DFT results

At the DD-PBE0 on HSE06 geometries level, Ga on the Mg site (Ga_Mg) in B1 magnesia (charge 0, spin 1/2, about Oh symmetry, nucleus: Mg with 6 O at 2.06 to 2.11 Å, 4.24 Å from the atom with the most spin, mean of 6 alike) (remark: this charge is never the stable one) shows a magnesium-25 quadrupole coupling constant eQV_zz/h of -2.20 MHz and a spin-up minus spin-down electron count in the atom's Voronoi cell of 0.009 electrons.

According to DD-PBE0 on HSE06 geometries, a Mg–Mg defect pair (Mg_Si–Mg_Si) in 4H-carborundum [P63mc] (4H polytype, charge 0, spin 2, on the hexagonal site of Si and the quasi-cubic site of Si, about C1 symmetry, nucleus: Mg with 4 C at 2.05 to 2.15 Å, part of the defect, 2.09 Å from the atom with the most spin) (remark: a state with opposed spins is lower; the ground state is unsure) has a magnesium-25 quadrupole coupling constant eQV_zz/h of -12.7 MHz and a spin-up minus spin-down electron count in the atom's Voronoi cell of 0.077 electrons.

At the r2SCAN on HSE06 geometries level, a Hf–Mg defect pair (Hf_Al–Mg_Al) in theta-aluminium oxide (charge +1, spin 1/2, on the Al site with 6 O at a mean 1.93 Å and the Al site with 6 O at a mean 1.93 Å, about C1 symmetry, nucleus: Mg with 6 O at 1.97 to 2.09 Å, part of the defect, 2.08 Å from the atom with the most spin) (remark: HSE06, which gave the structure, may spread the hole too far) shows a magnesium-25 quadrupole coupling constant eQV_zz/h of 5.86 MHz and a spin-up minus spin-down electron count in the atom's Voronoi cell of -0.004 electrons.

According to PBEsol on HSE06 geometries, C on O's site next to Mg on Hf's site in HfO2 [Pca21] (charge +1, spin 1/2, on the O site with 3 Hf at a mean 2.10 Å, about C1 symmetry, nucleus: Mg with 6 O at 1.96 to 2.34 Å and 1 C at 2.22 Å, part of the defect, 2.22 Å from the atom with the most spin) (remark: the electron may be partly the host's own; the sign means little, as η is near 1) has a magnesium-25 quadrupole coupling constant eQV_zz/h of -8.05 MHz.

At the HSE06 level, Mg on Ge's site in α-quartz GeO2 [P3121] (charge -1, spin 1/2, about C2 symmetry, nucleus: Mg with 4 O at 1.87 to 1.97 Å, part of the defect, 1.96 Å from the atom with the most spin) shows a magnesium-25 quadrupole coupling constant eQV_zz/h of 14.8 MHz, an electric field gradient asymmetry parameter of 0.85, a spin-up minus spin-down electron count in the atom's Voronoi cell of -0.009 electrons, a s-projected spin magnetization within the atom's PAW sphere of -0.002 electrons, a spin-up minus spin-down p occupation in the atom's PAW sphere of -0.003 electrons and a N_d↑ − N_d↓ in the atom's PAW sphere of -0.001 electrons.

According to DD-PBE0 on HSE06 geometries, Mg on Ga's site next to a vacancy of As in zinc-blende GaAs [F-43m] (charge +1, spin 1/2, about C3v symmetry, nucleus: Mg with 3 As at 2.55 to 2.56 Å, part of the defect, 4.09 Å from the atom with the most spin) (remark: this charge is never the stable one; not fully relaxed) has a magnesium-25 quadrupole coupling constant eQV_zz/h of 16.5 MHz and a spin-up minus spin-down electron count in the atom's Voronoi cell of 0.135 electrons.